DFT results

r2SCAN with HSE06 band edges gives the cadmium self-interstitial (Cd_{i}) in MgCdO2 [R3m] (growth conditions most conducive to defect formation) (remark: further charges may be stable) a formation energy with the Fermi level at midgap of 0.11 eV.
r2SCAN with HSE06 band edges predicts that a substitutional molybdenum impurity at the vanadium site (Mo_{V}) in BiZn2VO6 [P-1] (growth conditions most conducive to defect formation) has a formation energy with the Fermi level at midgap of 0.04 eV.
r2SCAN with HSE06 band edges gives a substitutional aluminum impurity at the zirconium site (Al_{Zr}) in Ruddlesden-Popper Ba2ZrO4 (growth conditions most conducive to defect formation) (remark: further charges may be stable) a formation energy with the Fermi level at midgap of 0.22 eV.
r2SCAN with HSE06 band edges gives a substitutional antimony impurity at the germanium site (Sb_{Ge}) in Y4GeO8 [Pnma] (growth conditions most conducive to defect formation) a formation energy with the Fermi level at midgap of 1.79 eV.
r2SCAN with HSE06 band edges gives N on O's site in Hf3GeO8 [I-42m] (site 8i at 0.21 0.21 0.41, in the growth that favours it most) a formation energy with the Fermi level at midgap of 1.96 eV.
r2SCAN with HSE06 band edges predicts that the silver self-interstitial (Ag_{i}) in Ag3HfF7 [Cm] (growth conditions most conducive to defect formation) has a formation energy with the Fermi level at midgap of 0.33 eV.
r2SCAN with HSE06 band edges gives a substitutional chromium impurity at the aluminum site (Cr_{Al}) in Ba3Al4O9 [P-1] (2i site, fractional coordinates 0.26, 0.72, 0.43, growth regime where this defect forms most readily) a formation energy with the Fermi level at midgap of 0.49 eV.
r2SCAN with HSE06 band edges gives a vacancy on the oxygen sublattice (V_{O}) in MgCd7O8 [P3m1] (1b site (1/3, 2/3, 0.89), under the growth conditions most favorable for the defect) (remark: further charges may be stable) a formation energy with the Fermi level at midgap of -0.88 eV.
r2SCAN with HSE06 band edges gives a substitutional tungsten impurity at the titanium site (W_{Ti}) in tetragonal BaTiO3 (growth conditions most conducive to defect formation) (remark: further charges may be stable; By its imaginary polar vibration the perfect crystal would distort at 0 K, and these numbers are for the undistorted form) a formation energy with the Fermi level at midgap of -2.47 eV.
r2SCAN with HSE06 band edges gives a substitutional arsenic impurity at the titanium site (As_{Ti}) in Pb2ZrTiO6 [R3m] (growth conditions most conducive to defect formation) a formation energy with the Fermi level at midgap of 1.02 eV.
r2SCAN with HSE06 band edges predicts that Sc on Hf's site in Li2HfF6 [P-31m] (in the growth that favours it most) (remark: further charges may be stable) has a formation energy with the Fermi level at midgap of -1.06 eV.
r2SCAN with HSE06 band edges predicts that a substitutional titanium impurity at the aluminum site (Ti_{Al}) in YAlF6 [Fm-3m] (growth conditions most conducive to defect formation) has a formation energy with the Fermi level at midgap of -0.62 eV.